DFT results

Sc2GaN3 in Imm2 by r2SCAN → formation enthalpy -1.6 eV per atom
CuIn3As2Se2 in P-4m2 by r2SCAN → formation enthalpy -0.5 eV per atom
Sc2NbO5 in P-1 by r2SCAN → formation enthalpy -3.4 eV per atom
CaNiIn2O5 in Cmcm by r2SCAN+U → formation enthalpy -1.9 eV per atom
BaW2O7 in C2/c by r2SCAN → formation enthalpy -2.6 eV per atom
Zn2Ge5(NH2)4S10 in I-4 by HSE06 → formation enthalpy -0.4 eV per atom
Nb3InBi in Pmma by r2SCAN+rVV10 → formation enthalpy 0.1 eV per atom
Sr3PdZn2Sb4 in Cm, no spin by r2SCAN → formation enthalpy -0.8 eV per atom
CuZrSbO5 in Cc by r2SCAN+rVV10 → formation enthalpy -2.2 eV per atom
Ga2B in P-1 by r2SCAN → formation enthalpy 0.1 eV per atom
TaMo2C2 in P21/c by r2SCAN → formation enthalpy -0.3 eV per atom
Rb2LiNbO4 in Cmc21 by r2SCAN → formation enthalpy -2.4 eV per atom
Nb6Mn6Ge3SiBAs in P3 by r2SCAN → formation enthalpy -0.5 eV per atom
Zn2Al2O5 in C2/m by r2SCAN → formation enthalpy -2.5 eV per atom
Ti2O3(SO4) in C2/c by r2SCAN+rVV10 → formation enthalpy -2.6 eV per atom
Ni2NbO5 in P-1 by r2SCAN+U → formation enthalpy -1.9 eV per atom
Rb2YSbSe2S2 in R-3m by vdW-DF3-opt2 → formation enthalpy -1.3 eV per atom
Nb2CuB2 in P4/mbm, no spin by r2SCAN → formation enthalpy -0.5 eV per atom
LaSc2N3 in P-3 by r2SCAN → formation enthalpy -1.9 eV per atom
Mg2Cr5C3 in R3m by r2SCAN → formation enthalpy 0.1 eV per atom
NaHgAs in Fddd by r2SCAN+rVV10 → formation enthalpy -0.3 eV per atom
MoMnRu6 in P-6m2 by r2SCAN+rVV10 → formation enthalpy 0.0 eV per atom
HfWRu in I4mm by r2SCAN → formation enthalpy -0.1 eV per atom
Sc2MoN4 in P2/c by r2SCAN → formation enthalpy -1.2 eV per atom